Computed values

When Hf on Si's site next to a vacancy of N in beta-Si3N4 (space group P63/m) (charge +3, on the N site with 3 Si at 1.73 Å, atom: Si with 3 N at 1.67 to 1.70 Å, 2.7 Å from the defect) is calculated with DFT-r2SCAN (remark: the vacancy's electrons may be shared out unevenly), the ground-state partial charge on silicon from Bader analysis is 2.92 e and the defect-induced change in the Bader charge on silicon is -0.16 e.
When the band of the Al-O stretch of OH bonded to two Al (mixed with the rock of CH3 bonded to Si; antisymmetric Si-C stretch of CH3 bonded to Si; one mode per cell) at the reacting site before the step O-SiMe3* + ZnEt2 → O-ZnEt* + SiMe3Et (earlier: SiMe3(NMe2) binds at O-H and loses NMe2 as HNMe2) on hydroxylated α-Al2O3(0001), with 15.3 bridging OH per nm² (1.4 nm² cell) is calculated with rev-vdW-DF2 (remark: not checked against measurements), the integrated IR absorption intensity per cell, polarised along the surface normal is 18 km/mol.